Formula	Case	Functional	Remark	Result
reaction CoCl2* + Si* -> CoCl* + SiCl* on silicon-terminated CoSi2(111) precovered with 16.1 Si/nm²	1.12 nm² cell	harmonic transition-state theory on rev-vdW-DF2	this method missed its lab check on clean surfaces' barriers; it may split as it lands; the barrier may be too low, as DFT didn't follow the whole path; DFT didn't follow the whole path	log10 of the forward rate constant in s⁻¹ (200 °C, per site at unit coverages) 9.8; log10 of the forward rate constant in s⁻¹ (300 °C, per site at unit coverages) 10.3; log10 of the forward rate constant in s⁻¹ (400 °C, per site at unit coverages) 10.7
short-circuited capacitor of monoclinic P21/c ZrO2 (001) between O-terminated IrO2(100) electrodes	8 cation planes thick, clamped to the polar phase's lattice, twofold axis a along the polar phase's long axis, rutile IrO2 strained to fit the film, single domain	LDA on r²SCAN+rVV10 geometries	not checked against measurements; an electrode reconstructed	out-of-plane electric field in the film (magnitude) 0.0 MV/cm
aniline adsorbed on bare β-Si3N4(10-10)	coverage 0.76 per nm², intact	r²SCAN+rVV10	not checked against measurements; at best metastable, as a reacted form is lower in r2SCAN+rVV10; a bond of the surface opens	adsorption energy (negative if bound) -2.60 eV
hydroxylated hexagonal La2O3(0001), with 10.0 OH per nm²	surface O atom (bonded to O and 3 La; 2.6 Å below the adsorbate-free surface's top heavy atom) beside reacted Cl2 (split into 2 × Cl (on La)), coverage 0.83 per nm²	r²SCAN ΔSCF on r²SCAN+rVV10 geometries	its lab check passed, but had no case like this; one of several forms of this termination; the surface is metastable, as it has a lower form; the substrate's O line converged slowly; other products may be lower; a little less sure, as it converged slowly	core-level O 1s binding-energy shift (relative to the substrate's own line) 2.78 eV; final-state (screening) part of the O 1s shift (relative to the substrate's own line) 0.42 eV
reaction AlH(N(CH3)2)2* → AlH(N(CH3)2)* + N(CH3)2* on Al-terminated Ni2Al3(10-11)	-	RPBE//rev-vdW-DF2	this method puts whole depositions too far uphill	reaction energy (each species adsorbed separately) -0.04 eV
amorphous InGaZnO_x (In/Ga/Zn molar ratio 1/4/1)	O atom (bonded to 3 In and 1 Ga at 1.83 to 2.48 Å), defect-free, quenched sample 4	r2SCAN	such values missed their lab check; a learned potential made the glass	quadrupole coupling C_Q of ¹⁷O -2.57 MHz; field-gradient asymmetry η 0.17
metathesis reaction GaF3 + BBr3 → GaBrF2 + BBr2F in the gas phase	-	PBE0-D3(BJ)//ωB97X-D3(BJ)	not checked against measurements	reaction enthalpy at 298 K -114.3 kJ/mol
[Ti(C2H5O7P2)(OH)(H2O)3]⁻ anion in water	octahedral, doublet, ligand bound by 2 phosphoryl O, protonated at alcohol O and phosphoryl O; ligand, in any protonation state: 1-hydroxyethane-1,1-diphosphonate	B3LYP-D4/C-PCM with no outer waters	-	highest harmonic wavenumber 3842 cm-1
amorphous InGaZnO_x (In/Ga/Zn molar ratio 2/1/1)	O atom (neighbours In at 2.10 Å (which has 6 O), Zn at 2.11 Å (4 O), In at 2.13 Å (6 O), In at 2.15 Å (5 O)), defect-free, quenched sample 7, 1 eV broadening, energy scale calibrated to ZnO's measured peak	LAK with a full core hole on r²SCAN geometries	such values missed their lab check; a learned potential made the glass	onset of the O K-edge absorption (where the cross-section reaches 0.25 Mb) 531.55 eV; centroid of the O K-edge absorption (over 528 to 548 eV) 538.42 eV; peak energy of the O K-edge absorption (1st of 2 peaks) 534.0 eV; peak energy of the O K-edge absorption (2nd of 2 peaks) 538.2 eV
clean (110) surface of tungsten	W atom (in F3W; bonded to 3 F, and to 2 W of the surface) of the adsorbed product of the step WF4* → WF3* + F* (earlier: WF6 dissociates at its bond to F, then the fragment gives F to the face), coverage 0.88 per nm²	r²SCAN on r²SCAN+rVV10 geometries	the product may have lower forms	Bader charge of W (ground state) 1.25 e; Bader charge of W (with the core hole, counting its charge) 0.79 e; adsorbate's gain of Bader electrons with the core hole (which overstates the charge transfer) 1.37
w-AlN	(V_Al–Mg_Al) defect complex, charge -1, spin 3/2, about Cs symmetry, nucleus: Al with 4 N at 1.87 to 1.89 Å, 3.74 Å from the atom with the most spin, mean of 2 alike	r²SCAN on HSE06 geometries	-	quadrupole coupling eQVzz/h of ²⁷Al -3.28 MHz; net spin on the atom (in its Voronoi cell) -0.002 electrons
reaction H2O* → OH* + H* on Si-terminated IrSi(011) (axes b < a < c) precovered with 5.1 OH per nm²	1.57 nm² cell	harmonic transition-state theory on rev-vdW-DF2	this method missed its lab check on clean surfaces' barriers; the layer rearranges into a higher form than its reference, and a lower one may exist	log10 of the backward rate constant in s⁻¹ (300 °C, per site at unit coverages) 5.1
Si–O bond-breaking step in the wet etching of SiO2 (modeled by the Si(OSiH3)3-OH cluster) by aqueous HO2⁻ with retention of the etchant's O–O bond	3 further explicit waters, etchant at 1 mol/L, associative path	ωB97M-V/SMD//B3LYP-D4	this method missed its lab check	Gibbs energy of the first transition state relative to the separated reactants (Si-O forms, 25 °C) 24.2 kJ/mol; Gibbs energy of the first intermediate relative to the separated reactants (adduct, 25 °C) 1.0 kJ/mol; Gibbs energy of the second transition state relative to the separated reactants (H transfer, 25 °C) 41.3 kJ/mol; Gibbs energy of the second intermediate relative to the separated reactants (adduct, 25 °C) 39.6 kJ/mol; Gibbs energy of the third transition state relative to the separated reactants (Si-O breaks, 25 °C) 51.1 kJ/mol
hydroxylated m-ZrO2(-111) at a bridging OH coverage of 4.5 nm⁻²	N atom (bonded to 2 C and Ti; one of 2 alike) of intact adsorbed Ti(NMe2)4, coverage 0.75 per nm²	PBEsol ΔSCF on r²SCAN+rVV10 geometries	its lab check passed, but had no case like this; a bond of the surface opens	core-level N 1s binding energy (from the vacuum level of the adsorbate-free surface, calibrated to one measured line) 402.66 eV
wurtzite ZnO	(S_O–N_O) defect complex, charge +2, C1 symmetry, local vibrational mode: the highest of 4, shared by the defect's S and N	r2SCAN	its lab check passed, but had no case like this	harmonic wavenumber 723 cm-1; harmonic wavenumber (¹⁵N in place of ¹⁴N at the defect's N) 706 cm-1; harmonic wavenumber (³⁴S in place of ³²S at the defect's S) 717 cm-1
F⁻ attack on a SiF3-N(CH3)2 cluster representing SiCN with Si–N bond rupture in aqueous medium	3 further explicit waters, etchant at 1 mol/L, associative path	PBE0-D3(BJ)/SMD//B3LYP-D4	this method missed its lab check; rough, as its top isn't a saddle; ωB97M-V's Si-N barriers are far below those from measured etch rates	Gibbs energy barrier at 25 °C (largest rise from the reactants or any minimum reached first) 42.1 kJ/mol; log10 of the Eyring rate per bond in s⁻¹ (25 °C, 1 mol/L of etchant) 5.4